According to DFT-PBE, a (11-20)-oriented trigonal CGe4Si3 surface (P3m1, trigonal) (9.5 Å thick layer) has an ionization energy of 4.7 eV.
At the rev-vdW-DF2 level, the (100) surface of Nb2Mo3 (C2/m) (6.5 Å film) shows a calculated band-gap energy of 0.0 eV.